{"compound": "alpha-GeSe", "space_group": "Pnma, #62", "system": "Ti substituting for Ge", "method": "r²SCAN+rVV10", "remark": "this charge state isn't settled", "d_min(Ti–Se), q = -1 [Å]": 2.63, "off-center displacement of Ti (charge state -1) [Å]": 0.82}
{"compound": "wurtzite CdSe", "space_group": "P6₃mc, #186", "system": "Ti interstitial", "method": "DD-RSH-CAM", "remark": "this charge state isn't settled", "d_min(Ti–Se), q = +3 [Å]": 2.61, "d_min(Ti–Se), q = +2 [Å]": 2.84}
{"compound": "γ-InSe", "space_group": "R3m", "system": "interstitial Ti", "method": "HSE06", "remark": "this charge state isn't settled", "d_min(Ti–Se), q = +2 [Å]": 2.74}
{"compound": "Ti_W with an adjacent Se vacancy in freestanding single-layer 2H-WSe₂", "method": "HSE06", "remark": "such sites, shapes and spins missed their lab check", "shortest Ti–Se bond length, charge state +1 [Å]": 2.46, "q_Bader(Ti), charge state +1 [e]": 1.58, "shortest Ti–Se bond length, charge state 0 [Å]": 2.48, "q_Bader(Ti), charge state 0 [e]": 1.56, "M_tot (spin only, q = -1) [μ_B]": 1, "shortest Ti–Se bond length, charge state -1 [Å]": 2.49}
{"compound": "monoclinic As₂Se₃", "system": "Ti interstitial", "method": "HSE06", "d_min(Ti–Se), q = +3 [Å]": 2.45, "d_min(Ti–Se), q = +2 [Å]": 2.64, "d_min(Ti–Se), q = 0 [Å]": 2.40, "d_min(Ti–Se), q = -2 [Å]": 2.42}
{"compound": "cristobalite-like GeSe₂", "space_group": "I4̄2d, #122", "system": "Ti substituting for Ge", "method": "DD-RSH-CAM", "d_min(Ti–Se), q = 0 [Å]": 2.38, "off-center displacement of Ti (charge state 0) [Å]": 0.02, "d_min(Ti–Se), q = -1 [Å]": 2.46, "off-center displacement of Ti (charge state -1) [Å]": 0.01, "d_min(Ti–Se), q = -2 [Å]": 2.44, "off-center displacement of Ti (charge state -2) [Å]": 0.39}
{"compound": "single-atom Ti adsorbate on free-standing penta-PdSe₂ monolayer", "method": "HSE06", "remark": "such sites, shapes and spins missed their lab check", "shortest Ti–Se bond length, charge state -1 [Å]": 2.32, "q_Bader(Ti), charge state -1 [e]": 1.55, "M_tot (spin only, q = -2) [μ_B]": 0.0, "shortest Ti–Se bond length, charge state -2 [Å]": 2.34, "q_Bader(Ti), charge state -2 [e]": 1.65}